Calculated properties

La4RhGe (P21/m); DFT (r2SCAN); 5d-projected electron count per La site in the occupied bands 2.1; occupied La 5d band centre relative to EF -1.62 eV; 4f-projected electron count per La site in the occupied bands 0.2; occupied La 4f band centre relative to EF -1.56 eV; 4d-projected electron count per Rh site in the occupied bands 8.3; occupied Rh 4d band centre relative to EF -2.75 eV
Ti2NiIr2AuAl2 (P-4m2, no. 115); DFT (r2SCAN); 5d-projected electron count per Au site in the occupied bands 9.5; occupied Au 5d band centre relative to EF -6.13 eV; 3p-projected electron count per Al site in the occupied bands 2.5; occupied Al 3p band centre relative to EF -4.12 eV
Ca3CeV4O12 (Pm, no. 6); r2SCAN+U; 2p-projected electron count per O site in the occupied bands 5.0; occupied O 2p band centre relative to EF -4.54 eV
K2ScIO6 (R-3m, no. 166); DFT (r2SCAN); 3p-projected electron count per K site in the occupied bands 6.0; barycentre of the filled part of the K 3p band referenced to the valence band edge Ev -11.60 eV; 3d-projected electron count per Sc site in the occupied bands 1.2; barycentre of the filled part of the Sc 3d band referenced to the valence band edge Ev -3.15 eV; 5p-projected electron count per I site in the occupied bands 1.4; barycentre of the filled part of the I 5p band referenced to the valence band edge Ev -6.30 eV
Bi14Mo5O36 (C2, no. 5); DFT (r2SCAN); 6s-projected electron count per Bi site in the occupied bands 1.8; barycentre of the filled part of the Bi 6s band referenced to the valence band edge Ev -7.91 eV; 6p-projected electron count per Bi site in the occupied bands 1.3; barycentre of the filled part of the Bi 6p band referenced to the valence band edge Ev -3.39 eV; 4d-projected electron count per Mo site in the occupied bands 3.4; barycentre of the filled part of the Mo 4d band referenced to the valence band edge Ev -4.34 eV
RbCoMnSe3 (P2_1/m, no. 11); DFT (r2SCAN); 4p-projected electron count per Se site in the occupied bands 4.9; occupied Se 4p band centre relative to EF -2.98 eV
Ir4Ga8B (I41/acd); DFT (r2SCAN); 5d-projected electron count per Ir site in the occupied bands 8.0; occupied Ir 5d band centre relative to EF -3.22 eV; 4s-projected electron count per Ga site in the occupied bands 1.0; occupied Ga 4s band centre relative to EF -7.20 eV; 4p-projected electron count per Ga site in the occupied bands 2.1; occupied Ga 4p band centre relative to EF -4.23 eV
Ba8PdPt3 (R-3m); r2SCAN+rVV10; 5p-projected electron count per Ba site in the occupied bands 6.0; occupied Ba 5p band centre relative to EF -14.18 eV; 4d-projected electron count per Pd site in the occupied bands 9.7; occupied Pd 4d band centre relative to EF -2.92 eV; 5d-projected electron count per Pt site in the occupied bands 9.5; occupied Pt 5d band centre relative to EF -3.02 eV
La5PtGe2 (Pbam, no. 55); DFT (r2SCAN); 5d-projected electron count per La site in the occupied bands 2.1; occupied La 5d band centre relative to EF -1.72 eV; 4f-projected electron count per La site in the occupied bands 0.2; occupied La 4f band centre relative to EF -1.54 eV; 5d-projected electron count per Pt site in the occupied bands 8.7; occupied Pt 5d band centre relative to EF -3.84 eV
ordered Mg0.5Cd0.5PuO4 (Cmmm, no. 65); r2SCAN+U; 4d-projected electron count per Cd site in the occupied bands 9.9; barycentre of the filled part of the Cd 4d band referenced to the valence band edge Ev -6.78 eV; 6d-projected electron count per Pu site in the occupied bands 1.5; barycentre of the filled part of the Pu 6d band referenced to the valence band edge Ev -3.73 eV; 5f-projected electron count per Pu site in the occupied bands 4.7; barycentre of the filled part of the Pu 5f band referenced to the valence band edge Ev -2.05 eV
RbKAgSb (P21/m); r2SCAN+rVV10; 5s-projected electron count per Sb site in the occupied bands 1.7; barycentre of the filled part of the Sb 5s band referenced to the valence band edge Ev -8.11 eV; 5p-projected electron count per Sb site in the occupied bands 4.5; barycentre of the filled part of the Sb 5p band referenced to the valence band edge Ev -0.85 eV
Sr2LaMn3O9 (C2/c); r2SCAN+U; 5d-projected electron count per La site in the occupied bands 1.1; occupied La 5d band centre relative to EF -3.70 eV; 4f-projected electron count per La site in the occupied bands 0.2; occupied La 4f band centre relative to EF -2.72 eV; 3d-projected electron count per Mn site in the occupied bands 4.8; occupied Mn 3d band centre relative to EF -4.65 eV
HoAgPb (P6_3mc, no. 186); DFT (r2SCAN); 5d-projected electron count per Ho site in the occupied bands 2.1; occupied Ho 5d band centre relative to EF -2.52 eV; 4d-projected electron count per Ag site in the occupied bands 9.7; occupied Ag 4d band centre relative to EF -5.59 eV; 6s-projected electron count per Pb site in the occupied bands 1.5; occupied Pb 6s band centre relative to EF -9.45 eV
La3PtSi3 (Imm2, no. 44); DFT (r2SCAN); 3p-projected electron count per Si site in the occupied bands 2.9; occupied Si 3p band centre relative to EF -2.62 eV
Ba3PuO6 (P2_1/c, no. 14); r2SCAN+U; 2p-projected electron count per O site in the occupied bands 4.9; barycentre of the filled part of the O 2p band referenced to the valence band edge Ev -2.28 eV
MoPd4Au (Pmmm, no. 47); DFT (r2SCAN); 4d-projected electron count per Mo site in the occupied bands 5.0; occupied Mo 4d band centre relative to EF -2.85 eV; 4d-projected electron count per Pd site in the occupied bands 9.3; occupied Pd 4d band centre relative to EF -3.01 eV; 5d-projected electron count per Au site in the occupied bands 9.7; occupied Au 5d band centre relative to EF -4.24 eV
Eu2TiO5 (Pnma); DFT (r2SCAN); 2p-projected electron count per O site in the occupied bands 4.8; barycentre of the filled part of the O 2p band referenced to the valence band edge Ev -2.68 eV
Pr4CuBr5 (C2/m, no. 12); r2SCAN+rVV10; 5d-projected electron count per Pr site in the occupied bands 2.1; occupied Pr 5d band centre relative to EF -2.31 eV; 3d-projected electron count per Cu site in the occupied bands 9.6; occupied Cu 3d band centre relative to EF -3.45 eV; 4p-projected electron count per Br site in the occupied bands 5.3; occupied Br 4p band centre relative to EF -5.21 eV
RaZnP2O7 (P-1); DFT (r2SCAN); 3d-projected electron count per Zn site in the occupied bands 9.9; barycentre of the filled part of the Zn 3d band referenced to the valence band edge Ev -3.93 eV; 3p-projected electron count per P site in the occupied bands 1.1; barycentre of the filled part of the P 3p band referenced to the valence band edge Ev -5.13 eV; 2p-projected electron count per O site in the occupied bands 5.1; barycentre of the filled part of the O 2p band referenced to the valence band edge Ev -2.77 eV
Hf2MnGa (P4/mmm, no. 123); DFT (r2SCAN); 4p-projected electron count per Ga site in the occupied bands 2.4; occupied Ga 4p band centre relative to EF -3.27 eV
Ba2Ir2InSn3 (Cm, no. 8); DFT (r2SCAN); 5p-projected electron count per Ba site in the occupied bands 6.0; occupied Ba 5p band centre relative to EF -13.75 eV; 5d-projected electron count per Ir site in the occupied bands 8.3; occupied Ir 5d band centre relative to EF -2.30 eV; 5s-projected electron count per In site in the occupied bands 1.3; occupied In 5s band centre relative to EF -5.46 eV
LaTiOSe2 (C2/m); DFT (r2SCAN); 2p-projected electron count per O site in the occupied bands 4.8; barycentre of the filled part of the O 2p band referenced to the valence band edge Ev -4.81 eV; 4p-projected electron count per Se site in the occupied bands 4.6; barycentre of the filled part of the Se 4p band referenced to the valence band edge Ev -3.33 eV
Co5ZnGe3 (P6_3/mcm, no. 193); DFT (r2SCAN); 3d-projected electron count per Co site in the occupied bands 8.0; occupied Co 3d band centre relative to EF -2.15 eV; 3d-projected electron count per Zn site in the occupied bands 9.9; occupied Zn 3d band centre relative to EF -8.21 eV; 4s-projected electron count per Ge site in the occupied bands 1.4; occupied Ge 4s band centre relative to EF -10.02 eV
CaEu3V4O12 (Pm, no. 6); r2SCAN+U; 5d-projected electron count per Eu site in the occupied bands 1.0; occupied Eu 5d band centre relative to EF -4.96 eV; 4f-projected electron count per Eu site in the occupied bands 6.6; occupied Eu 4f band centre relative to EF -0.75 eV; 3d-projected electron count per V site in the occupied bands 3.0; occupied V 3d band centre relative to EF -3.86 eV
Sr3Ag8Zn3 (C2/m); DFT (r2SCAN); 4d-projected electron count per Ag site in the occupied bands 9.9; occupied Ag 4d band centre relative to EF -4.99 eV; 3d-projected electron count per Zn site in the occupied bands 10; occupied Zn 3d band centre relative to EF -7.48 eV
NaSn2F5 (P4_2/nbc, no. 133); DFT (r2SCAN); 5s-projected electron count per Sn site in the occupied bands 1.7; barycentre of the filled part of the Sn 5s band referenced to the valence band edge Ev -3.13 eV; 5p-projected electron count per Sn site in the occupied bands 0.9; barycentre of the filled part of the Sn 5p band referenced to the valence band edge Ev -3.02 eV; 2p-projected electron count per F site in the occupied bands 5.6; barycentre of the filled part of the F 2p band referenced to the valence band edge Ev -3.83 eV
Na2Pb(OH)6 (R-3, no. 148); r2SCAN+rVV10; 1s-projected electron count per H site in the occupied bands 0.3; barycentre of the filled part of the H 1s band referenced to the valence band edge Ev -4.62 eV
CePtSn (Pnma); DFT (r2SCAN); 5d-projected electron count per Ce site in the occupied bands 2.1; occupied Ce 5d band centre relative to EF -2.52 eV; 4f-projected electron count per Ce site in the occupied bands 1.2; occupied Ce 4f band centre relative to EF -0.31 eV; 5d-projected electron count per Pt site in the occupied bands 8.9; occupied Pt 5d band centre relative to EF -3.38 eV
KPuSn2F8 (P-1, no. 2); r2SCAN+U; 3p-projected electron count per K site in the occupied bands 6.0; barycentre of the filled part of the K 3p band referenced to the valence band edge Ev -12.85 eV; 6d-projected electron count per Pu site in the occupied bands 0.9; barycentre of the filled part of the Pu 6d band referenced to the valence band edge Ev -5.76 eV; 5f-projected electron count per Pu site in the occupied bands 5.2; barycentre of the filled part of the Pu 5f band referenced to the valence band edge Ev -0.39 eV
Pt8In2Bi (P4/mmm, no. 123); DFT (r2SCAN); 5d-projected electron count per Pt site in the occupied bands 9.0; occupied Pt 5d band centre relative to EF -3.10 eV; 5s-projected electron count per In site in the occupied bands 1.1; occupied In 5s band centre relative to EF -6.69 eV; 5p-projected electron count per In site in the occupied bands 2.1; occupied In 5p band centre relative to EF -4.77 eV
KAgZn2Cl6 (C2/c, no. 15); r2SCAN+rVV10; 3p-projected electron count per Cl site in the occupied bands 5.7; barycentre of the filled part of the Cl 3p band referenced to the valence band edge Ev -2.50 eV
V3Co3Ga2 (Pn-3m, no. 224); DFT (r2SCAN); 4p-projected electron count per Ga site in the occupied bands 2.8; occupied Ga 4p band centre relative to EF -3.67 eV